compound  symmetry  theory  result
cubic AlCr₂Te₄  Fd3̄m, no. 227  r2SCAN+rVV10  ⟨q_Bader⟩(Al) 1.89 e; ⟨q_Bader⟩(Cr) 1.00 e; ⟨q_Bader⟩(Te) -0.97 e
rhombohedral La₃PrZr₄O₁₄  R3̄m, no. 166  r²SCAN  electron band mass 1.20 m₀
triclinic PtSeBr₂  P1̄, no. 2  r2SCAN+rVV10  average Bader volume of Pt 20.6 Å3; average Bader volume of Se 20.5 Å3; average Bader volume of Br 30.6 Å3
monoclinic Rb₂Ba₃Br₈  C2/m, no. 12  r2SCAN+rVV10  electron DOS effective mass 0.44 m₀; effective density of states at the conduction band edge at 300 K 7.4e+18 cm^-3; CB1–CB2 separation 0.46 eV; effective mass of a hole (m*_h) 9.2 m₀; valence band DOS mass 14 m₀; effective density of states in the valence band at 300 K 1.4e+21 cm^-3
triclinic C₁₀H₁₆O₄S₂  P1̄, no. 2  r2SCAN+rVV10  number of 2p electrons per carbon atom in filled states 2.7; centroid of the occupied C 2p PDOS (E_VBM = 0) -5.61 eV; number of 1s electrons per hydrogen atom in filled states 0.7; centroid of the occupied H 1s PDOS (E_VBM = 0) -5.58 eV; number of 2p electrons per oxygen atom in filled states 4.4; centroid of the occupied O 2p PDOS (E_VBM = 0) -4.52 eV
tetragonal LaCoIn₅  P4/mmm, no. 123  r²SCAN  number of 5s electrons per indium atom in filled states 1.1; DOS-weighted average of E − E_F over occupied In 5s states -5.52 eV; number of 5p electrons per indium atom in filled states 1.9; DOS-weighted average of E − E_F over occupied In 5p states -2.98 eV
trigonal YMg₂Ga₃  P3̄m1, no. 164  r²SCAN  mean atomic volume 20.0 Å³/atom
hexagonal Cr₄AuGaC₂  P6̄m2, no. 187  r²SCAN  minimum chromium–carbon bond distance d_min 2.00 Å; minimum chromium–gallium bond distance d_min 2.70 Å; minimum chromium–gold bond distance d_min 2.80 Å